Computed values

rearranged bare C54-TiSi₂(001) carrying 0.6 adsorbed N per nm², removal of one surface atom as Ti(g), simulation cell with a 1.57 nm² cross-section parallel to the surface by RPBE//r2SCAN+rVV10 (remark: not checked against measurements; a rebuilt layer, which a real surface needn't reach; an upper bound) => E_rem, lowest value among the sites found, any ligands sourced from the surface 6.57 eV
an extra W atom in hydrogenated amorphous silicon carbide (SiC:H) with 42% H, charge +3, Fermi level at mid-gap, mean over cells' lowest sites by r2SCAN+rVV10 on r2SCAN geometries (remark: not checked against measurements; the glass is a bond-switching model; charge or spin leaves the guest in some cells) => incorporation energy with respect to bulk W 8.21 eV, insertion energy relative to an isolated W atom -0.15 eV
amorphous In-Ga-Zn oxide (In:Ga:Zn = 5:1:6), interstitial H (charge 0; as H on metal; nearest metals Zn at 1.6 Å, Zn at 1.8 Å, Zn at 2.4 Å, Zn at 3.2 Å and Zn at 3.3 Å) by HSE06 (remark: not checked against measurements; a learned potential made the glass; the structure isn't a minimum in HSE06) => −U/2 with U = E(q+1) + E(q−1) − 2E(q), positive if this form is never stable, counting only the hydride at -1 2.71 eV
amorphous In-Zn mixed oxide with a molar In-to-Zn ratio of 1:3, O atom (bonded to 1 In and 3 Zn; 3.27 Å from the defect) at interstitial H (charge -1; as a hydroxyl; nearest metals Zn at 2.4 Å, Zn at 2.7 Å, Zn at 2.7 Å, In at 2.8 Å and In at 2.9 Å) by r2SCAN (remark: such values missed their lab check; a learned potential made the glass; it may ionize in a larger cell; metals trap two of the electrons, and in HSE06 such forms are almost never as stable as charge +1; includes a lasting rearrangement of the glass) => oxygen-17 quadrupolar coupling C_Q 2.26 MHz, EFG asymmetry parameter η 0.48
aqueous cleavage of the Si-H bond of Si-H on the dimer of a nine-atom cage cut from Si(100) and capped with H (a cluster model of silicon) by OH⁻ with N(CH3)4⁺, 3 additional explicit water molecules, 1 M preassociated etchant, associative pathway by ωB97M-V/SMD//B3LYP-D4 (remark: this method missed its lab check) => Gibbs energy of activation at 25 °C taken as the largest increase from the reactants or any preceding minimum 65.8 kJ/mol, log10 of the per-bond transition state theory rate in s⁻¹ at 25 °C with 1 M preformed etchant complex 1.3
CH3C(CH2)OH adsorbed on W(110) by r2SCAN+rVV10//rev-vdW-DF2 (remark: the same calculation in rev-vdW-DF2 missed its lab check) => adsorption energy, with more negative values meaning stronger binding -2.38 eV, energy of formation from CH₄(g), H₂O(g) and H₂(g) 1.35 eV
antipolar orthorhombic (Pbca) ZrO2 with Ga on 12.5% of the cation sites and compensating vacancies on 3.12% of the O sites, clamped to the polar phase's (001) plane at 0% biaxial strain, in its own lowest orientation, one quasi-random Zr28Ga4O62 cell by r2SCAN+rVV10 (remark: not checked against measurements) => minimum pseudocubic lattice parameter 5.040 Å, intermediate pseudocubic lattice constant 5.043 Å, longest pseudocubic axis 5.262 Å
initially clean Ge(100)-p(2×2) (asymmetric dimers) with 0.8 O/nm² added, recoil ejection of Ge from the surface, Ge given momentum along the outward surface normal, 2 Ge-Ge and 1 Ge-O bonds to the rest of the surface, Δz = 0.07 Å below the highest atom, 1.28 nm² cell, 0 K by r2SCAN molecular dynamics (remark: this method missed its lab check on differences between elements' cohesive energies; a weaker kick sends it skimming sideways, and might free it in the end; from the kinematics of one elastic head-on hit from behind, so not a sputtering threshold) => lowest helium ion kinetic energy that can impart the threshold recoil 30.3 eV, lowest neon ion kinetic energy that can impart the threshold recoil 8.81 eV, lowest argon ion kinetic energy that can impart the threshold recoil 6.55 eV, lowest krypton ion kinetic energy that can impart the threshold recoil 6.03 eV, lowest xenon ion kinetic energy that can impart the threshold recoil 6.54 eV, electron beam energy at the knock-on threshold 170 keV